First-principles data

- MnCoNi2 in No. 47: PET-OMat-S (machine-learned potential) incompressibility 157 GPa
- ordered SnS1.25Se0.75 in No. 8, point defect S_Se^0 (site 2 of 2), 24-atom supercell, elemental reference states: GGA-PBEsol defect formation energy -0.1 eV
- (11-20)-oriented In2SbBi surface in No. 160, 4.8 Å thick film: PET-MAD-S 1.6+D3(BJ) (machine-learned potential) specific surface energy 0.4 J/m2
- InScZnO4 in No. 160: PBE0 theoretical bandgap 4.2 eV